First-principles data

## tetragonal strontium titanium oxide, Ir on the Ti site, charge 0, spin 1/2, about C1 symmetry, nucleus: O with 1 Ti at 1.94 Å, 1 Ir at 1.97 Å and 2 Sr at 2.67 to 2.70 Å, 1.97 Å from the atom with the most spin, mean of 2 alike
PBEsol on HSE06 geometries results
remark: some of the distortion may be the host's own
¹⁷O isotropic hyperfine coupling constant: -1.35 MHz
electron–nuclear dipolar coupling constant T for ¹⁷O (A∥ = A_iso + 2T): -11.3 MHz
oxygen-17 quadrupole coupling constant (QCC): -4.38 MHz
Voronoi spin population of the atom: 0.080 electrons

## bond-breaking step HCOOH* → HCO* + OH* on Ru(0001) with a pre-adsorbed (Cp) layer of 1.3 nm⁻², slab cell with a surface area of 1.59 nm²
harmonic transition-state theory on RPBE//rev-vdW-DF2 results
remark: an adsorbed state may be short-lived
log10 of the backward rate constant in site⁻¹ s⁻¹ at 300 °C and unit coverages: 5.5

## amorphous InGaZnO_x (In/Ga/Zn molar ratio 4/1/1), In atom (with a share of the trapped electrons; neighbours O at 2.17, 2.18, 2.20 and 2.26 Å; H at 2.12 Å; nearest metal In at 2.69 Å; 1.79 Å from the defect) at an O vacancy holding one H (charge -1; as H on metal; the missing O was bonded to 4 In; nearest metals In at 1.8 Å, In at 2.1 Å, In at 2.5 Å, In at 2.5 Å and Ga at 3.4 Å)
r2SCAN meta-GGA results
remark: not checked against measurements; a learned potential made the glass; it may ionize in a larger cell; metals trap two of the electrons, and in HSE06 such forms are almost never as stable as charge +1; without the cell's charged background, about 0.2 eV higher per unit of positive charge; with the core hole its sign may differ
initial-state In 1s core-level binding energy shift relative to the In average in the defect-free film: 0.47 eV
defect-induced initial-state shift in the In 1s binding energy of the same atom: 0.61 eV

## gas-phase dissociative electron attachment e⁻ + SiMe2Ph → SiMePh + CH3⁻
CCSD(T)//ωB97X-D3(BJ) results
remark: not checked against measurements
thermochemical threshold at 0 K: 2.55 eV

## Cu_6 on Cl-terminated Si(100)-(2×1), one Cl per dimer atom, lowest-energy structure found, unreacted with the surface
GGA-PBEsol results
remark: the same calculation in r2SCAN+rVV10 missed its lab check; an atom lies within the surface; a larger cell may hold a lower, longer shape; rests on an intact structure that is metastable against reacting with the surface
ΔE of fission into supported clusters of size 3 and 3: 0.53 eV

## an extra Ni atom in amorphous SiO2 with one OH group to six Si, charge +2, Fermi level at mid-gap, mean over cells' lowest sites
r2SCAN+rVV10 on r2SCAN geometries results
remark: not checked against measurements; the glass is a bond-switching model
solution energy relative to bulk Ni: 3.16 eV
solution energy referenced to the isolated Ni atom: -1.69 eV

## isolated Mn(ads) on biaxially strained Cu(110) (ε = −3%, compressive)
r2SCAN+rVV10 results
remark: not checked against measurements
adatom migration barrier for hopping in the most favorable direction: 0.144 eV
E_d (hopping, second easiest direction): 1.023 eV
surface exchange barrier: 0.159 eV

## bare InP(110), recoil ejection of P from the surface, kick 50° from the outward normal at a random open azimuth to the P atom, which has 3 P-In bonds to the surface and lies 0.01 Å below the highest atom, 1.47 nm² cell at 0 K
r2SCAN+rVV10 on r2SCAN geometries results
remark: not checked against measurements
energy cost of removing a neutral phosphorus atom with all atomic positions fixed: 5.57 eV

## polar orthorhombic (Pca21) ZrO2 with Zn on 3.12% of the cation sites and compensating vacancies on 1.56% of the O sites, (111) film at -2% biaxial strain, one quasi-random Zr31ZnO63 cell, uniform polarization reversal with oxygen crossing the cation planes, through Pbcm
DFT-LDA results
remark: not checked against measurements
transition-state energy for polarization switching, relative to the initial polar state: 110.7 meV per formula unit
energy of the polarization-reversed state with respect to the starting state, for a fixed dopant arrangement: -0.4 meV per formula unit
spontaneous polarisation along c, taken as half the switched charge: 64.0 μC/cm²

## gaseous Y(vinyl)3, name: trivinylyttrium
binary-encounter-Bethe (BEB) theory on G0W0 levels//ωB97X-D3(BJ) results
remark: not checked against measurements
electron-impact ionization rate constant (Maxwellian EEDF, T_e = 2 eV): 9.8e-16 m³/s
electron-impact ionization rate constant (Maxwellian EEDF, T_e = 3 eV): 6.7e-15 m³/s
electron-impact ionization rate constant (Maxwellian EEDF, T_e = 5 eV): 3.7e-14 m³/s
electron-impact ionization rate constant (Maxwellian EEDF, T_e = 10 eV): 1.7e-13 m³/s

## 3C-carborundum [F-43m], Zn on the Si site, 3C polytype, charge +1, spin 3/2, about Td symmetry, nucleus: Zn with 4 C at 2.07 Å, part of the defect, 2.07 Å from the atom with the most spin
PBEsol on HSE06 geometries results
remark: the isotropic part lacks core polarization
isotropic hyperfine coupling constant of ⁶⁷Zn: -16.4 MHz
axial component (A∥ − A_iso)/2 of the ⁶⁷Zn hyperfine tensor: 0.00 MHz

## am-SiO2 with a surface OH concentration of 4.1 per nm², C atom (in a molecule with no bond to the surface; bonded to 3 H and C; one of 3 alike) of intact adsorbed tBuNH2, at a coverage of 0.69/nm²
r2SCAN ΔSCF on r2SCAN+rVV10 geometries results
remark: its lab check passed, but had no case like this; one small patch, and a learned potential made the glass; the surface is metastable, as it has a lower form; at best metastable, as a reacted form is lower
C 1s binding energy (referenced to the vacuum level of the adsorbate-free surface, calibrated to one measured line): 290.04 eV

## Si2CN4 (silicon carbodiimide nitride) [Aea2], Cu on the Si site, each chemical potential set to the energy per atom of the pure element
HSE06 hybrid DFT results
remark: not checked against measurements
midgap formation energy: 5.79 eV
favored charge state for the Fermi level at the gap center: -2 e
defect formation energy at the valence band maximum (q = +2): 6.05 eV
defect formation energy at the valence band maximum (q = +1): 6.76 eV
defect formation energy at the valence band maximum (q = -1): 9.50 eV
defect formation energy at the valence band maximum (q = -2): 11.57 eV

## monoclinic ZrO2 [P21/c], Al on Zr's site next to Cl on O's site, charge +1, spin 1/2, on the O site with 3 Zr at a mean 2.09 Å, about C1 symmetry, nucleus: Cl with 1 Al at 2.31 Å, 2 Zr at 2.52 to 2.55 Å and 1 O at 2.63 Å, part of the defect, 2.63 Å from the atom with the most spin
r2SCAN on HSE06 geometries results
remark: this charge is never the stable one
C_Q(³⁵Cl): 17.3 MHz
Voronoi spin population of the atom: 0.058 electrons

## transfer of one chlorine atom from AlCl3* to the surface, leaving AlCl2*, on Al/Ir-terminated IrAl(110) with Ir preadsorbed at an areal density of 15.6 nm⁻², slab cell with a surface area of 1.02 nm²
rev-vdW-DF2 results
breaking Al-Cl bond distance at the TS: 2.73 Å
imaginary frequency of the transition state (magnitude, rigid slab): 81 cm⁻¹
q_ads(TS), net Bader charge: 0.37 e
zero-point energy contribution to the forward activation barrier: -0.01 eV

## am-Ga2O3, Ga atom (bonded to 5 O; 3.78 Å from the defect) at an O vacancy holding two H (charge 0; as two H on metals; the missing O was bonded to 3 Ga; nearest metals Ga at 1.8 Å, Ga at 1.9 Å, Ga at 2.0 Å, Ga at 2.8 Å and Ga at 3.2 Å)
r2SCAN meta-GGA results
remark: not checked against measurements; a learned potential made the glass; with the core hole its sign may differ
initial-state Ga 1s core-level binding energy shift relative to the Ga average in the defect-free film: -0.02 eV
defect-induced initial-state shift in the Ga 1s binding energy of the same atom: -0.04 eV